Calculated properties

Within r²SCAN+rVV10, a free-standing (011) film of 8 cation layers cut from polar orthorhombic (Pca21) Hf0.5Zr0.5O2 (polar axis c, Hf and Zr in alternate planes, at +1.5% biaxial strain, bare) (remark: this method missed its lab check; it may have no barrier to the lower form; only metastable) is found to have a cation interlayer relaxation Δd_7,8 vs. bulk (counted from the P+ surface) of -18.3 %.